First-principles data

Calculations on the band of the W-O stretch of O bonded to three Hf and W (mixed with the symmetric Hf-O stretch of O bonded to three Hf and W; one mode per cell) at the reacting site after the step O-H* + WF6 → O-WF5* + HF on OH-covered monoclinic HfO2(-111) (2.3 terminal OH nm⁻², 2.3 bridging OH nm⁻²) (computational cell 1.3 nm² in area) with r²SCAN+rVV10 (remark: other bonds also changed, which the equation doesn't show; the product may have lower forms) yield a mean length of the stretching bonds of 1.986 Å, a Cartesian force constant between the bond's two atoms (along the bond) of 11.3 eV/Å² and a share of the named motion in the band of 61 %.
With DFT-PBEsol, we obtain for the band of the Si-O stretch of OH bonded to Si (mixed with the motion of the slab's own bonds; the higher in wavenumber of 2 such; 2 modes per cell) at the reacting site after the step O-H* + SiMe2(NMe2)2 → O-SiMe(NMe2)2* + CH4 on alpha-cristobalite SiO2 (101) surface carrying 4.9 × 10¹⁴ single silanols/cm² (computational cell 1.6 nm² in area) (remark: the product may have lower forms) a mean length of the stretching bonds of 1.628 Å.
Calculations on the band of the antisymmetric N-H stretch of weakly hydrogen-bonded NH2 bonded to Si (one mode per cell) at the reacting site after the step Ru(chd)(CO)3 → Ru(chd)(CO)2* + CO (chd = 1,3-cyclohexadiene) on β-Si3N4(0001) surface terminated with 6.0 NH2 and 6.0 NH per nm² (computational cell 1.5 nm² in area) with DFT-PBEsol (remark: the product may have lower forms) yield a mean length of the stretching bonds of 1.021 Å.
With DFT-PBEsol, we obtain for the band of the Zr-O stretch of O bonded to Hf and Zr (mixed with the antisymmetric Zr-O stretch of O bonded to Hf and three Zr; the lower in wavenumber of 2 such; one mode per cell) at the reacting site after the step O-H* + O-HfCl3* → (O)2HfCl2* + HCl (earlier: HfCl4 binds at O-H and loses Cl as HCl) on hydroxylated (-111) surface of monoclinic ZrO2 with 4.5 bridging OH groups per nm² (computational cell 1.3 nm² in area) (remark: the product may have lower forms) a mean length of the stretching bonds of 1.938 Å.
With r²SCAN+rVV10, we obtain for the band of the symmetric C-H stretch of CH3 bonded to Al (the lower in wavenumber of 2 such; one mode per cell) at the reacting site before the step AlMe2* → AlMe* + Me* (earlier: AlMe3 monomer dissociates at its bond to Me) on bare amorphous InGaZnO4 (1.2 nm² cell) (remark: one small patch, and a learned potential made the glass) a mean length of the stretching bonds of 1.101 Å and a Cartesian force constant between the bond's two atoms (along the bond) of 28.5 eV/Å².
With r²SCAN+rVV10, we obtain for the band of the Al-O stretch of OH bonded to Al (one mode per cell) at the reacting site before the step O-H* + SiMe3(NMe2) → O-SiMe3* + HNMe2 on surface-hydroxylated α-Al2O3(1-102) with both non-bridging (4.1 nm⁻²) and bridging (4.1 nm⁻²) OH (computational cell 1.2 nm² in area) a mean length of the stretching bonds of 1.789 Å and a Cartesian force constant between the bond's two atoms (along the bond) of 13.5 eV/Å².
With rev-vdW-DF2, we obtain for the band of the Mo-Cl stretch of Cl bonded to Mo and Ru (one mode per cell) at the reacting site before the step MoCl3* → MoCl2* + Cl* (earlier: MoCl5 dissociates at its bond to Cl, then the fragment gives Cl to the face) on clean (0001) surface of ruthenium (computational cell 1.0 nm² in area) (remark: other bonds also changed, which the equation doesn't show) a mean length of the stretching bonds of 2.351 Å.
Calculations on the band of the Mo-Cl stretch of Cl bonded to Mo (mixed with the skeletal bend at Mo bonded to Cl and three O; one mode per cell) at the reacting site after the step O-H* + MoO2Cl2 → O-MoO2Cl* + HCl on Si0.5Ge0.5(100), with OH on each dimer's Si and H on its Ge, on alternate sides of the row (1.2 nm² cell) with DFT-PBEsol (remark: one random arrangement of the alloy; the product may have lower forms) yield a mean length of the stretching bonds of 2.245 Å.
Calculations on the band of the Si-H stretch of SiH bonded to Ge and two Si (one mode per cell) beside the reacting site before the step SiHCl3(g) → SiHCl2* + Cl* (at two bonded surface atoms (bare Ge and bare Ge)) on Si(110) surface with all other sites capped by H (computational cell 1.3 nm² in area) with rev-vdW-DF2 yield a mean length of the stretching bonds of 1.511 Å.
With rev-vdW-DF2, we obtain for the band of the Mo-Cl stretch of Cl bonded to Mo (one mode per cell) at the reacting site after the step MoO2Cl2 → MoO2Cl* + Cl* on bare (110) facet of GaAs (computational cell 1.4 nm² in area) (remark: the product may have lower forms) a mean length of the stretching bonds of 2.246 Å.
Calculations on the band of the Ir-H stretch of IrH bonded to 9 Ir and Si (one mode per cell) at the reacting site before the step SiH2Cl* → SiH2* + Cl* (earlier: SiH2Cl2 dissociates at its bond to Cl) on clean (111) surface of iridium (computational cell 1.0 nm² in area) with r²SCAN+rVV10 (remark: one H had left the Si atom beforehand, which the equation doesn't show) yield a mean length of the stretching bonds of 1.599 Å and a Cartesian force constant between the bond's two atoms (along the bond) of 15.2 eV/Å².
With rev-vdW-DF2, we obtain for the band of the C-C stretch of CH bonded to two C, Mo and Pt (mixed with the bend of CH bonded to two C and three Mo; the higher in wavenumber of 2 such; one mode per cell) at the reacting site after the step Pt(MeCp)Me3 → Pt(MeCp)Me2* + Me* on clean (110) surface of molybdenum (computational cell 1.1 nm² in area) (remark: other bonds also changed, which the equation doesn't show; the product may have lower forms) a mean length of the stretching bonds of 1.538 Å.